When interstitial Al in amorphous Ga$_{2}$O$_{3}$ (charge q = +1, average of all cells) is calculated with r²SCAN (remark: not checked against measurements; a learned potential made the glass; charge or spin leaves the guest in some cells; a lower path may be missing), the migration barrier over 10 Å from the lowest-energy site is 3.50 eV.
We ran r²SCAN ΔSCF on a pair made of the hydrogen interstitial and aluminum at the hafnium position in m-HfO$_{2}$ (charge 0, atom: O with 1 H at 0.98 Å, 1 Al at 2.18 Å and 2 Hf at 2.26 to 2.28 Å, 1.0 Å from the defect) (remark: such values missed their lab check) and found that its ΔE$_{B}$(O 1s) relative to the same site in the perfect lattice is 1.94 eV, its O 1s binding energy minus its site-averaged value in the defect-free lattice is 1.69 eV, its initial-state term of ΔE$_{B}$(O 1s) (defective minus perfect crystal, same site) is 1.25 eV and its ΔE$_{B}$(O 1s) due to final-state effects (vs. the same site in the pristine host) is 0.69 eV.
When the reaction AlHCl2* → AlHCl* + Cl* on Al/Ni-terminated NiAl(110) is calculated with optB88-vdW//rev-vdW-DF2 (remark: this method puts whole depositions too far uphill), the reaction energy E$_{rxn}$, non-interacting separate adsorbates is 0.51 eV.
When an O atom (bonded to 2 In and 1 Zn; 3.63 Å from the defect) at interstitial H (charge +1; as a hydroxyl; nearest metals In at 2.6 Å, Zn at 2.7 Å, Zn at 2.7 Å, Zn at 2.7 Å and Ga at 3.3 Å) in InGaZnO$_{4}$ (amorphous, low density, 5.24 g/cm³) is calculated with r²SCAN (remark: such values missed their lab check; a learned potential made the glass), the ¹⁷O QCC (C_Q) is 5.31 MHz and the η (EFG) is 0.55.